Simulation summary

CdCsF6NiRb in F-43m, no. 216, (001)-layered antiferromagnetic order | DFT (PBEsol) | calculated band-gap energy 1.30 eV
Lu2O5Pb2 in P4/mmm, no. 123, with the lattice vectors of Ba2Lu2O5 | HISS+SOC | calculated band-gap energy 1.40 eV
AlC2HfNb2 in P6_3/mmc, no. 194 | PET-OMAD-S (machine-learned potential) (remark: without LO-TO splitting) | highest Γ-point phonon frequency 702 cm^-1
CoGa2Hf in Cmcm, no. 63 | r²SCAN+rVV10 (remark: doubtful: it includes the strain energy of another functional's geometry) | E_form -0.49 eV/atom
BiHf2Sb3 in Fmm2, no. 42 | r2SCAN meta-GGA | calculated band-gap energy 0.00 eV
CrHf2Mn in Fm-3m, no. 225 | DFT (PBEsol) | softest optical mode frequency at q = 0 (negative if unstable) 141.8 cm^-1
Cd2Hg2MgTe5 in C2/m, no. 12, at 2 GPa | r2SCAN meta-GGA | electronic DOS in a window of about ±0.2 eV centered on the Fermi energy 0.402 states/eV per atom
Ba2HgSbBi in Cmc21, +1.5% biaxial strain in the (001) plane | DFT (PBEsol) | average volume per atom 37.5 A^3/atom
C2CsCu in P4/mmm, no. 123 | SevenNet-0 (machine-learned potential) | bulk elastic modulus 24 GPa
Ag2CdSiS2Se2 in C2 | mBJ | effective mass of electrons 0.25 m_e
Sn4SeS3 in Pm | r2SCAN meta-GGA | average volume per atom 25.9 A^3/atom
Ru2PtNiAl4 in P4mm | MACE-MPA-0 (machine-learned potential) | elastic stiffness constant C44 99.32 GPa | Poisson's ratio (Voigt–Reuss–Hill average) 0.296 | vL (polycrystal) 5.956 km s⁻¹ | S-wave velocity of the polycrystalline material 3.206 km s⁻¹ | θD^el 448.2 K